Calculated properties

VNa3Sb2Cl2 (Fmm2, orthorhombic) by PET-OMat-S (machine-learned potential) -> formation energy -0.7 eV/atom
Al2GaP3 (Imm2, orthorhombic), constrained to the GaAl2As3 lattice by GGA-PBEsol (remark: without LO-TO splitting) -> highest-frequency Γ mode without LO–TO splitting 376 cm⁻¹
LiSbTi2S6 (R3, rhombohedral), uniaxially strained by +0.75% along [0001] by GGA-PBE -> unit-cell edge length a 6.266 Å, unit-cell edge length c 17.97 Å, D_calc 3.398 g/cc, mean nearest-neighbour distance 2.429 Å, shortest center-to-vertex distance in the S coordination polyhedron 2.376 Å, maximum first-shell S–neighbour separation r_max 2.793 Å
Pd4LaCaAs4 (C2/m, monoclinic) by SevenNet-l3i5 (machine-learned potential) -> formation energy -0.8 eV/atom
GeS, sheet, on the lattice of GeSe by GGA-PBE -> mean nearest-neighbour distance 2.392 Å, thickness between the outermost atoms 2.463 Å, average of the 3 shortest interatomic distances from the S site 2.506 Å
BaPbTiSnO6 (P42/mmc) by PBE0 (remark: doubtful: it includes the strain energy of another functional's geometry) -> energy difference ΔE with respect to the F-43m ordered configuration 0.271 meV/atom
AlB7N8 (P-6m2), at 6 GPa by PBE+D3(BJ) -> mean atomic volume 9 Å3/atom
AlGa5Sb6 (Cm, monoclinic) by PET-OMat-S (machine-learned potential) -> frequency of the lowest Γ-point optical mode (negative values denote imaginary frequencies) 42.33 cm⁻¹